Simulation summary

crystal  symmetry  case  method  result
La2MgPtSe5  P21  -  r²SCAN+rVV10  formation energy -1.64 eV/atom
BaTi2Sb2  No. 139  double counting: fixed, bands: r2scan, kelvin: 600  r²SCAN+DMFT at 600 K with a fixed double counting, paramagnetic  gap in the paramagnetic DMFT spectral function 0.0 eV; correlation-induced mass enhancement calculated with DMFT 1.46; Sommerfeld coefficient γ per formula unit from DMFT 23.0 mJ/(mol K²); maximum single-axis long-lived local moment of the paramagnetic phase from DMFT 0.51 Bohr magnetons; maximum DMFT instantaneous local moment √⟨m_z²⟩ 1.68 Bohr magnetons
Mg13Cd3Zn2Ni3O21  No. 8  -  r²SCAN+U  density 5.21 g/cc; ΔE vs. competing phases 47 meV atom⁻¹
CsFeO2  No. 33  -  r²SCAN+U  net spin moment 0.00 μ_B/atom
Mn2Rh2S5  No. 29  -  r²SCAN+rVV10  maximum local magnetic moment 4.06 Bohr magnetons; Js 0.00 T; E(lowest non-FM order) − E(FM) -182 meV per magnetic atom
Y4InN5  No. 160  -  HSE06  computed lowest direct bandgap 2.26 eV
Nb2VO7  No. 14  -  r²SCAN+U+rVV10  formation energy -2.80 eV/atom
Pd2TiO6  No. 65  (100) face  r²SCAN  surface formation energy 1.12 J/m2
Ca2MgMn2P2O2  No. 139  (107) face  r²SCAN  valence band maximum below the vacuum level 3.36 eV
Ca3Pm3TlCSbN  No. 99  -  r²SCAN  B0 66 GPa
Zr3Nb2Ge3  No. 12  -  the RPA on formation and cohesion (on r²SCAN's orbitals)  cohesive energy in the random-phase approximation 6.15 eV/atom
MnGa4  No. 229  (110) face  r²SCAN  workfunction 3.90 eV